[DFT-r2SCAN] Ta (tantalum metal) (No. 229), interstitial P atom, most stable position, P coordination: 6 Ta, P source: P2(g) (remark: not checked against measurements): solution energy E_sol excluding zero-point energy = -0.84 eV, solution energy E_sol including zero-point energy = -0.78 eV
[DFT-HSE06] P on Si's site near the interface of SiO2 on the polar faces of 4H-SiC, 0.8 Å into the 4H-SiC from interface 1, the Si face, (0001), of 4H-SiC against SiO2 (remark: one site in one model; one charge is only metastable; this method missed its lab check): +1/0 CTL referenced to the 4H-SiC VBM = 3.17 eV
[LAK ΔSCF on r2SCAN geometries] amorphous In-Ga-Zn-O (In:Ga:Zn = 5:1:3), Zn atom (neighbours O at 2.08, 2.09, 2.13, 2.27 and 2.33 Å; H at 1.73 Å; nearest metal In at 2.88 Å; 1.73 Å from the defect) at two interstitial H from a split H2 (charge 0; as one H on metal and a hydroxyl; the metals nearest to either H are Zn at 1.7 Å, Zn at 2.0 Å, In at 2.5 Å, In at 2.6 Å and In at 2.6 Å) (remark: not checked against measurements; a learned potential made the glass): Zn 2p core-level shift (CLS) from the mean Zn binding energy in the pristine film = -0.11 eV
[LAK on r2SCAN+rVV10 geometries] MoTe2 (2H polytype, P63/mmc) containing 5.4×10²⁰ Ta atoms per cm³ on 4.17% of its Mo lattice sites, neutral dopants periodically arranged in the layered bulk, cell fixed to the undoped r2SCAN+rVV10 one, spin-orbit interaction omitted (remark: not checked against measurements): energy of the conduction valley at K relative to the band edge in the undoped host = 0.172 eV, change on doping in the energy of the conduction valley at K relative to the band edge = 0.012 eV, depth of the K hole valley below the top of the valence band in the undoped host = 0.025 eV, Δ depth of the K valence valley below the valence band edge, doped vs. undoped = -0.029 eV